Calculated properties

In3 O6 Y1 [#7] was studied in PBE0 (remark: doubtful: it includes the strain energy of another functional's geometry), where its energy relative to the composition-weighted average of In2O3 and Y2O3 in their Pbcn forms equals 5.768 meV per atom.